DFT results

## additional aluminum atom in the amorphous GeSe2 matrix, total charge +1, EF halfway between the band edges, sample mean over cells with the metal at each cell's lowest-energy site
r2SCAN+rVV10 on r2SCAN geometries results
remark: not checked against measurements; a learned potential made the glass; the guest binds to a flaw of the glass in some cells
solution energy referenced to bulk Al: -1.74 eV
solution energy relative to a free aluminum atom: -5.48 eV

## Ti5Si3 (P63/mcm), Ar interstitial defect, Ar(g) → Ar at the minimum-energy site, 6 Ti in its coordination shell
RPBE on rescaled r2SCAN geometries results
remark: not checked against measurements
dissolution energy neglecting zero-point vibrations: 5.38 eV
solution energy E_sol with r²SCAN ZPE: 5.42 eV

## Ni3Si (Pm-3m), Y on Si's site
DFT-r2SCAN results
remark: not checked against measurements
Y impurity formation energy, referenced to bulk Y and bulk Si: 2.23 eV

## W2C (P-31m), Os at the W position, chemical-potential range limited by precipitation of the pure elements or by vacancies forming spontaneously, without other compounds as competing phases
RPBE on r2SCAN geometries results
remark: not checked against measurements
solution energy of Os under W-rich conditions, relative to bulk Os: 1.07 eV
solution energy of Os under C-rich conditions, relative to bulk Os: 1.02 eV

## Ru2Al3 (I4/mmm), one P atom captured by the Ru monovacancy, P coordinated by 4 Ru and 5 Al, one Al displaced from its site onto the Ru sublattice, vacancy formation energy included, P from PH3 with H2 as by-product, removed Ru referenced to elemental Ru
DFT-r2SCAN results
remark: not checked against measurements
dissolution energy neglecting zero-point vibrations: 0.89 eV
ZPE-corrected solution energy: 0.71 eV

## Pt_i in a-SiCN:H ([H] = 39 at.%), total charge +3, EF halfway between the band edges, sample mean over cells with the metal at each cell's lowest-energy site
r2SCAN+rVV10 on r2SCAN geometries results
remark: not checked against measurements; the glass is a bond-switching model; charge or spin leaves the guest in some cells; the glass settled further in some cells
solution energy referenced to bulk Pt: 6.91 eV
solution energy relative to a free platinum atom: 0.80 eV

## additional molybdenum atom in the amorphous TaC matrix, initial guess: largest voids, structure relaxed, mean across sites
PBEsol on r2SCAN geometries results
remark: not checked against measurements; a learned potential made the glass; an estimate, as the glass settled further at some sites; the glass settled further at some sites
solution energy referenced to bulk Mo: -0.78 eV

## TiN (Fm-3m), Ir at the Ti position, chemical-potential range limited by precipitation of the pure elements or by vacancies forming spontaneously, without other compounds as competing phases
PBEsol on r2SCAN geometries results
remark: not checked against measurements
solution energy of Ir under Ti-rich conditions, relative to bulk Ir: 5.56 eV
solution energy of Ir under N-rich conditions, relative to bulk Ir: 3.02 eV

## an extra Fe atom in amorphous Al2O3, charge 0, mean over cells' lowest sites
PBEsol on r2SCAN geometries results
remark: not checked against measurements; a learned potential made the glass
solution energy referenced to bulk Fe: 3.56 eV
solution energy relative to a free iron atom: -2.09 eV

## additional molybdenum atom in the amorphous Zr2Al2O7 matrix, total charge +5, EF halfway between the band edges, sample mean over cells with the metal at each cell's lowest-energy site
HSE06 on r2SCAN geometries results
remark: not checked against measurements; a learned potential made the glass
solution energy relative to a free molybdenum atom: -4.54 eV

## RuSi (Pm-3m), Ni at the Ru position, chemical-potential range limited by precipitation of the pure elements or by vacancies forming spontaneously, without other compounds as competing phases
PBEsol on r2SCAN geometries results
remark: not checked against measurements
solution energy of Ni under Ru-rich conditions, relative to bulk Ni: 0.86 eV
solution energy of Ni under Si-rich conditions, relative to bulk Ni: -0.06 eV

## AuAl2 (Fm-3m), Ta at the Al position, chemical-potential range limited by precipitation of the pure elements or by vacancies forming spontaneously, without other compounds as competing phases
optB86b-vdW on r2SCAN geometries results
remark: not checked against measurements
solution energy of Ta under Au-rich conditions, relative to bulk Ta: 1.37 eV
solution energy of Ta under Al-rich conditions, relative to bulk Ta: 2.03 eV

## MoSi2 (I4/mmm), Ir at the Mo position
RPBE on r2SCAN geometries results
remark: not checked against measurements; may not be converged with the cell's size
Ir impurity formation energy, referenced to bulk Ir and bulk Mo: 1.19 eV

## additional gallium atom in the amorphous Ru50Zr50 matrix, initial guess: largest voids, structure relaxed, mean across sites
PBEsol on r2SCAN geometries results
remark: not checked against measurements; a learned potential made the glass
solution energy referenced to bulk Ga: -0.68 eV
saddle-point solution energy of the lowest-barrier hop vs. bulk Ga: 0.46 eV

## an extra Ir atom in phosphosilicate glass with one P to eight Si, charge 0, mean over cells' lowest sites
DFT-r2SCAN results
remark: not checked against measurements; the glass is a bond-switching model
solution energy referenced to bulk Ir: 4.08 eV
solution energy relative to a free iridium atom: -3.02 eV

## Ni2Al3 (P-3m1), Pd at the Al position, most favorable crystallographically distinct site, rich conditions limited only by the pure elements or spontaneous vacancies, no other intermetallics or compounds included
optB86b-vdW on r2SCAN geometries results
remark: not checked against measurements
solution energy of Pd under Ni-rich conditions, relative to bulk Pd: -0.19 eV
solution energy of Pd under Al-rich conditions, relative to bulk Pd: 0.84 eV

## an extra Ca atom in hydrogenated amorphous silicon, with 10% H, charge +1, Fermi level at mid-gap, mean over cells' lowest sites
HSE06 on r2SCAN geometries results
remark: not checked against measurements; a learned potential made the glass; the glass settled further in some cells; charge or spin leaves the guest in some cells
solution energy relative to a free calcium atom: -2.91 eV

## NiSi (Pnma), La on Ni's site
PBEsol on r2SCAN geometries results
remark: not checked against measurements
La impurity formation energy, referenced to bulk La and bulk Ni: 4.94 eV

## additional beryllium atom in the amorphous Ti37Al27C36 matrix, initial guess: largest voids, structure relaxed, mean across sites
DFT-r2SCAN results
remark: not checked against measurements; a learned potential made the glass; the glass settled further at some sites
solution energy referenced to bulk Be: 0.08 eV

## Ti3SiC2 (P63/mmc), Zn interstitial defect
RPBE on r2SCAN geometries results
remark: not checked against measurements
solution energy of Zn relative to bulk Zn: 1.35 eV

## Nb2N (P-31m), Sb on N's site, the lowest of the inequivalent sites
RPBE on r2SCAN geometries results
remark: not checked against measurements
solution energy of Sb relative to bulk Sb and N2: 8.03 eV

## Ta2AlC (P63/mmc), one N atom captured by the Al monovacancy, vacancy creation plus N insertion beside 3 Al and 2 Ta, NH3 dissociating to supply N and give off H2, removed Al at the pure element's chemical potential
r2SCAN+rVV10 on rescaled r2SCAN geometries results
remark: not checked against measurements; a site further from the vacancy may bind it more
dissolution energy neglecting zero-point vibrations: 2.39 eV
solution energy E_sol with r²SCAN ZPE: 1.98 eV

## additional rhodium atom in the amorphous ZrO2 matrix, total charge -1, EF halfway between the band edges, sample mean over cells with the metal at each cell's lowest-energy site
r2SCAN+rVV10 on r2SCAN geometries results
remark: not checked against measurements; a learned potential made the glass
solution energy referenced to bulk Rh: 2.97 eV
solution energy relative to a free rhodium atom: -2.81 eV

## Ni2Si (Pnma), Cd at the Si position
optB86b-vdW on r2SCAN geometries results
remark: not checked against measurements
Cd impurity formation energy, referenced to bulk Cd and bulk Si: 2.03 eV